Simulation summary

We ran PET-OMat-S (machine-learned potential) on the sodium lithium actinium phosphide NaLi$_2$AcP$_2$ (space group P-3m1) and found that its incompressibility is 48 GPa.
When Y$_2$La$_4$Ge$_3$Se$_3$ (space group C2/m) is calculated with PET-OMat-S (machine-learned potential), the Hill shear modulus is 32.46 GPa, the Hill Young's modulus E$_H$ is 82.42 GPa, the VRH Poisson's ratio is 0.270, the longitudinal sound speed in the polycrystalline material is 4.211 km s⁻¹, the polycrystalline transverse sound velocity is 2.365 km s⁻¹ and the θ$_D$ from elastic constants is 257.0 K.
We ran DFT-LDA on BaFeSeO6 (space group P312, No. 149) (constrained to the BaFeTeO6 lattice) (remark: doubtful: the gap is so narrow that the bands may be crossed or inverted) and found that its calculated electronic band gap is 0.10 eV.
When ordered Ge$_{1.5}$Si$_{1.5}$C (space group Pm) (+0.5% equibiaxial strain in (001)) is calculated with HSE06 hybrid DFT, the calculated electronic band gap is 0.00 eV.